DFT results

crystal; system; theory; remark; result
amorphous InGaZnO4; "H atom (neighbours Zn at 1.87 Å (which has 3 O), In at 1.87 Å (4 O); nearest O at 2.81 and 2.85 Å) at an O vacancy holding one H (charge +1; as H on metal; the missing O was bonded to 2 In and 2 Zn; nearest metals Zn at 1.9 Å, In at 2.0 Å, In at 2.4 Å, Zn at 2.5 Å and Zn at 3.8 Å)"; HSE06 on r²SCAN geometries; "such values missed their lab check, which had only other elements; a learned potential made the glass"; "quadrupole coupling C_Q of ²H 0.061 MHz; field-gradient asymmetry η 0.08"
elementary step CH3N(CH2)CH2CN(CH3)CH3* + O* → CH3N(CH)CH2CN(CH3)CH3* + OH* on Ni(111); -; r²SCAN+rVV10//rev-vdW-DF2; not checked against measurements; reaction energy (each species adsorbed separately) 0.08 eV
reaction cyclo[CCHCHCHCHCH]* → cyclo[CCCHCHCHCH]* + H* on Mo/Si-terminated tetragonal MoSi2(110); -; harmonic transition-state theory on rev-vdW-DF2; this method missed its lab check on barriers; "log10 of the forward rate constant in s⁻¹ (200 °C) 10.5; log10 of the forward rate constant in s⁻¹ (300 °C) 11.0; log10 of the forward rate constant in s⁻¹ (400 °C) 11.4; log10 of the backward rate constant in s⁻¹ (300 °C, per site at unit coverages) 7.9"
C2H5(ads) → CH3(ads) + CH2(ads) on Al-terminated theta-CuAl2(001); -; harmonic transition-state theory on r²SCAN+rVV10//rev-vdW-DF2; the same calculation in rev-vdW-DF2 missed its lab check on barriers; "log10 of the forward rate constant in s⁻¹ (200 °C) -3.5; log10 of the forward rate constant in s⁻¹ (300 °C) -0.6; log10 of the forward rate constant in s⁻¹ (400 °C) 1.4; log10 of the backward rate constant in s⁻¹ (300 °C, per site at unit coverages) -7.0"